Simulation summary

According to rev-vdW-DF2, Me-amd adsorbed on Al/Sc-terminated Al3Sc(111) (Me-amd: N,N'-dimethylacetamidinate) has a minimum adsorbate–surface N–Al distance of 1.95 Å, a minimum adsorbate–surface N–Sc distance of 2.21 Å, a minimum adsorbate–surface C–Al distance of 2.08 Å, a minimum adsorbate–surface C–Sc distance of 2.45 Å, a max. C-N bond length (adsorbate) of 1.51 Å and an adsorbate C–C bond length of 1.53 Å.
According to r2SCAN+rVV10, aniline adsorbed on bare NiAl(110) (coverage 1.08 per nm², intact) has a shortest N-Al bond length between adsorbate and surface of 2.16 Å, a largest change in d(C–N) from the free to the adsorbed molecule of 0.043 Å and a largest change in d(N–H) from the free to the adsorbed molecule of 0.010 Å.